Computed values

* a-InGaZnO4 (cooling rate 270 K/ps), In atom (bonded to 5 O; to 6 O without the defect; 3.82 Å from the defect) at an O vacancy (charge +2; the missing O was bonded to 2 In and 1 Ga; nearest metals Ga at 2.1 Å, In at 2.4 Å, In at 2.8 Å, Ga at 3.5 Å and In at 3.8 Å): r2SCAN meta-GGA (remark: such values missed their lab check, which had only other elements; a learned potential made the glass; includes a lasting rearrangement of the glass) ¹¹⁵In NMR quadrupolar coupling parameter C_Q 292 MHz, asymmetry parameter of the nuclear quadrupole interaction 0.53